Simulation summary

With r²SCAN+rVV10, we obtain for the reaction AlCl3 → AlCl2* + Cl* at a full inhibitor layer of butanethiol (bound by BuSH → C4H9S* + ½ H2; 5.9 per nm²), less one molecule per cell, on clean molybdenum (110) surface (surface cell area 1.54 nm²) a Bader charge of the reacting Al atom at the transition state of 1.67 e and a Bader charge of the reacting Cl atom at the transition state of -0.71 e.